Simulation summary

CaCu3Zn2 in Cmmm, -3% biaxial strain in the (010) plane, other dimensions held by PET-MAD-S 1.6 (machine-learned potential) -> E_strained − E_unstrained 18.53 meV per atom, average in-plane stress (tensile positive) -6.885 GPa
Sn2ZnO3 in #129, P = 1 GPa by PBE+D3(BJ) -> mean atomic volume 17 A^3/atom
Hg5S3SeTe in R3m by Stillinger-Weber (force field) -> single-crystal elastic constant C44 18.13 GPa
BiVBr6, sheet, +1% uniaxial strain along a shortest lattice vector by hybrid DFT (HSE06) -> electron affinity (EA) 5.1 eV
ordered CdSe0.5Te0.5 in #115, under biaxial strain of +3% in the (001) plane, other dimensions fixed by DFT (PBEsol) (remark: doubtful) -> E_strained − E_unstrained 15.01 meV per atom
OsSbSe in #14, +2.4% (001) biaxial strain by DFT (LDA) -> mean atomic volume 20 A^3/atom
ordered SnS0.5Se0.5 in #14 by DFT (r2SCAN) (remark: doubtful: it includes the strain energy of another functional's geometry) -> heat of formation -0.5 eV per atom
PtRuGeSi in #4, in the unit cell of PtNiGeSi by DFT (PBEsol) -> average DOS within approximately ±0.2 eV of the Fermi level 0.307 states/eV per atom
Mo6GaAs in Pm-3, +1% biaxial strain in the (001) plane by PET-MAD-S 1.6 (machine-learned potential) -> E_strained − E_unstrained 3.679 meV per atom, average in-plane stress (tensile positive) 4.029 GPa
K2SiF6 in #225, +0.5% (111) biaxial strain by DFT (LDA) -> lowest Γ-point phonon frequency excluding acoustic modes (imaginary reported as negative) 74.92 cm⁻¹, average ε_∞ 2.017, mean long-wavelength refractive index 1.420, extraordinary minus ordinary refractive index 0.000; vs expt.: unstrained K2SiF6 (I1_1 type, Fm-3m): refractive index 1.3391 (at 589 nm)
FeCoMn2 in #225, in the unit cell of FeCoPd2 by DFT (PBEsol) -> maximum site-projected spin moment 2.964 μ_B
SnSe2, freestanding sheet by HSEsol -> calculated minimum vertical band gap 1.736 eV
1T-TaSe2, -1% (0001) biaxial strain by DFT (LDA) -> average DOS within approximately ±0.2 eV of the Fermi level 0.456 states/eV per atom, mean Fermi speed 6.214 10⁵ m/s, E_strained − E_unstrained 2.395 meV per atom, average in-plane stress (tensile positive) -1.845 GPa
cubic SrTiO3 in #221, [111] axis strained uniaxially by +2.4% by PBE0 -> calculated E_gap 4.0 eV; vs expt.: unstrained SrTiO3 (Pm-3m): band gap 3.2 eV (bulk)
Zn3STe2 in Cm, -3% biaxial strain in the (010) plane by PET-OMat-S (machine-learned potential) -> mean atomic volume 25 A^3/atom
RuIn3 in P42/mnm, +1.5% uniaxial strain along [110] by SevenNet-l3i5 (machine-learned potential) -> mean atomic volume 23 A^3/atom
ZrTiO4 in P21 by DFT (LDA) (remark: doubtful) -> CBM effective mass 3.46 m0
ordered Ga0.5Al0.5As in #123 by PET-OMat-S (machine-learned potential) -> mean atomic volume 19 A^3/atom
MnCoNi6 in #25, [010] axis strained uniaxially by +1% by MEAM (force field) -> mean atomic volume 11 A^3/atom
CuTe in #216 by DFT (PBEsol) -> bulk modulus K 66 GPa
Y2Ga2AlInN6 in #1, [001] axis strained uniaxially by -1.5% by HSE06@PBE -> calculated E_gap 3.6 eV
ordered WSe0.5Te1.5 in #156, ordering with P3m1 symmetry, 20% of pairs unlike by HSEsol -> calculated E_gap 1.0 eV
W by DFT (r2SCAN) -> average DOS within approximately ±0.2 eV of the Fermi level 0.389 states/eV per atom, mean Fermi speed 8.464 10⁵ m/s
TiAgSi2 in #129 by DFT (PBEsol) -> heat of formation -0.3 eV per atom
In4Ga3As7 in #160 by HSE06+D4 -> calculated minimum vertical band gap 0.480 eV
Li5V2F13 in C2/m by DFT (r2SCAN) -> maximum site-projected spin moment 0.990 μ_B
Sr2LaNi4O8 in #38 by PBE+U -> magnetization M 0.2 Bohr magnetons per atom
ThIrCd in #189 by DFT (PBEsol) -> lowest Γ-point phonon frequency excluding acoustic modes (imaginary reported as negative) 67.57 cm⁻¹
ordered AlAs0.875Sb0.125 in #6, [010] axis strained uniaxially by +2.4% by TPSS -> calculated minimum vertical band gap 1.340 eV
MgZn2O3 in #156 by DFT (PBEsol) -> mean atomic volume 12 A^3/atom
ordered In0.5Ga0.5N in #156, [0001] axis strained uniaxially by -1% by revPBE -> hole effective mass m_h* harmonically averaged over directions 0.206 m0
AlB3N4 in #44 by PBE+D3(BJ) -> cell length a 2.638 angstrom, unit cell dimension b 13.25 angstrom, c-axis length 4.705 angstrom, mass density 2.330 g/cm^3, avg. NN distance r_NN 1.499 angstrom